F4MgRbTl [I4mm, No. 107]; DFT-PBEsol; hole mass (harmonic mean over directions): 1.141 m_e; shear modulus (Hill average): 16.62 GPa; Young's modulus (Hill average): 44.04 GPa; elastic constant C11: 85.59 GPa; elastic constant C12: 32.26 GPa
ordered AgAlSe0.5S1.5 [C2, No. 5]; DFT-HSE06; mean distance from Al to its 4 nearest neighbours: 2.295 Å
CuMoV2 [P4/nmm, No. 129]; DFT-HSE06; density of states within about 0.2 eV of the Fermi level: 0.479 states/eV per atom
In2PAs [I-42d]; DFT-PBEsol; volume: 26.7 Å³/atom
AgCa2Br5 [C2/c]; DFT-PBEsol (remark: without LO-TO splitting); top optical phonon: 199 cm-1
Cd2Sn2As2PSb [C2]; DFT (LDA); volume: 27.8 Å³/atom
CdMg2Se3 [Immm, No. 71]; DFT-r2SCAN; lowest optical phonon at the zone centre (negative if imaginary): 74.07 cm⁻¹; mean electronic relative permittivity: 6.890; long-wavelength refractive index (mean over directions): 2.625
PtS3TeZr [P3m1, No. 156]; DFT (LDA); volume: 21.1 Å³/atom
BaSr3Mg2As4 [Cm]; MACE-MPA-0 (machine-learned potential); lowest optical phonon at the zone centre (negative if imaginary): 62.01 cm⁻¹
ordered Cd0.8Mg0.2Te [R-3m, No. 166]; PET-OMAD-S (machine-learned potential); lowest optical phonon at the zone centre (negative if imaginary): 31.53 cm⁻¹
ordered Zn0.2Cd0.8S0.4Se0.6 [R3m, No. 160], under biaxial strain of +2% in the (0001) plane, other dimensions fixed; DFT-HSE06; computed band gap: 1.49 eV
BaH8PdPtSr [Cm, No. 8]; LAK; computed band gap: 2.48 eV
Co3Ni2Pd [P-6m2, No. 187], (11-20) in-plane biaxial strain of -0.5%; DFT-r2SCAN; strain normal to the (11-20) plane: 0.507 %
ordered Mg0.8Zn0.2O [I4/m, No. 87], (100) in-plane biaxial strain of +0.5%; PET-MAD-S 1.6 (machine-learned potential); mean lattice thermal conductivity at 300 K: 14.79 W/(m K); lattice thermal conductivity across the c axis at 300 K: 14.04 W/(m K); lattice thermal conductivity along the c axis at 300 K: 16.30 W/(m K); mean lattice thermal conductivity at 300 K with a single isotope of each element: 15.21 W/(m K)
AuBa2P [R-3m, No. 166]; DFT-PBEsol; mean electron mass: 0.25 m_e
ordered Sr0.5Ca0.5TiN2 [P4mm, No. 99]; DFT-r2SCAN (remark: doubtful); mean electron mass: 0.31 m_e
GeO4Ti [Cmmm, No. 65]; PET-OMAD-S (machine-learned potential) (remark: without LO-TO splitting); top optical phonon: 788 cm-1
ordered Sc4ZrZn0.5Hg0.5 [I4/mmm, No. 139]; DFT-r2SCAN; volume: 23.1 Å³/atom
ordered Zn0.5Cd0.5SnP1.5As0.5 [P1, No. 1], (001) in-plane biaxial strain of +1%; DFT-r2SCAN; energy relative to the unstrained cell: 1.412 meV/atom; mean in-plane stress, positive in tension: 0.904 GPa
Ti2MoRu [Fm-3m]; vdW-DF-C09; energy of formation: -0.42 eV/atom
AlNbV [Imma, No. 74]; PET-OMat-S (machine-learned potential); volume: 15.8 Å³/atom
Cu2Sb2Th [P-3m1, No. 164], fixed Na2ThSb2 cell; MS1; computed smallest direct gap: 0.594 eV
As2HgNa2Rb2 [R-3m, No. 166]; PBEsol+SOC (remark: without LO-TO splitting); top optical phonon: 241 cm-1
Rh2Ti [P63/mmc, No. 194]; SevenNet-0 (machine-learned potential); energy of formation: -0.73 eV/atom